First-principles data

Formula & Symmetry & Theory & N(E) within ~0.4 eV of E$_F$ [states/eV per atom] & G$_H$ [GPa] & Hill-averaged Young's modulus [GPa] & Single-crystal elastic constant C11 [GPa] & Single-crystal elastic constant C12 [GPa] & Single-crystal elastic constant C13 [GPa] \\
\hline
BaMg6Al2 & P4/mmm & GGA-PBEsol & 0.429 & 25.87 & 63.39 & 75.71 & 12.42 & 29.32 \\